YLuTa$_{2}$O$_{8}$ in I-4
functional: DFT-PBEsol
threshold energy for strong absorption (10 per micrometer): 4.700 eV
reflectance at 589 nm: 16.00 %
real refractive index (589 nm): 2.333
k at 589 nm: 0.000
real refractive index (193 nm): 2.656
k at 193 nm: 0.844

PtTa$_{2}$S$_{4}$Se$_{2}$ in C2/m, freestanding sheet, 1 layer
functional: r2SCAN+SOC
electronic density of states near the Fermi level (within about 0.2 eV): 0.150 states/eV per atom

Pb$_{2}$CdSe$_{2}$Te in Immm
functional: DFT-r2SCAN
remark: doubtful: the gap is so narrow that the bands may be crossed or inverted
calculated electronic band gap: 0.04 eV

Sr$_{3}$In$_{2}$Sn$_{2}$ in Immm
functional: DFT-PBEsol
remark: doubtful: it relaxed to a cell whose proportions differ from the given one's by over 8%
electronic density of states near the Fermi level (within about 0.4 eV): 0.372 states/eV per atom

Mg$_{2}$CuInS$_{4}$ in I-42m
functional: DFT-r2SCAN
average volume per atom: 21.9 Å^3/atom

FePtPd$_{2}$Ni$_{4}$ in Pmmm
functional: DFT-PBEsol
lattice parameter along the a axis: 3.572 angstrom
b: 3.710 angstrom
unit-cell edge length c: 7.408 angstrom

SrWO$_{4}$ in Cmc2$_{1}$, (110) surface plane, 11.2 Å film
functional: PET-OMat-S (machine-learned potential)
surface energy per unit area: 0.66 J m⁻²

Ca$_{2}$Pt$_{7}$GaSi$_{3}$ in I-4m2
functional: DFT-HSE06
electronic density of states near the Fermi level (within about 0.4 eV): 0.212 states/eV per atom